HSE06 run on BaThF6 in P-6m2 finished: total magnetic moment per atom = 0.0 μB/atom
r²SCAN run on Ba2CrMoO6 in Fm-3m finished: volume per atom = 13 A^3/atom